Simulation summary

When a 2D sheet of ordered Mo0.25W0.75Se2 is calculated with PBEsol, the electron affinity is 3.62 eV.